O4 S1 Si1 Y2 [Pbcm, orthorhombic], at 300 kelvin by DFT-r2SCAN => cutoff frequency for 50% of the phonon heat transport 73 cm^-1, cutoff frequency for 90% of the phonon heat transport 233 cm^-1
CdPtF6 [R-3] by DFT-r2SCAN => formation energy from the elements -1.92 eV per atom
C6H4CuN5 [P-1, triclinic] by r2SCAN with spin–orbit coupling (remark: The holes are so heavy that they may hop rather than move in bands, which the calculation assumes) => Seebeck coefficient at zero doping and T = 900 K -175 uV/K
I1 N1 Th1 [P4/nmm, tetragonal], electrons in the conduction band by r2SCAN with spin–orbit coupling => peak thermoelectric power factor per relaxation time at 300 K 5.4 ×10¹⁰ W/(m K² s), peak thermoelectric power factor per relaxation time at 600 K 11 ×10¹⁰ W/(m K² s), peak thermoelectric power factor per relaxation time at 900 K 19 ×10¹⁰ W/(m K² s)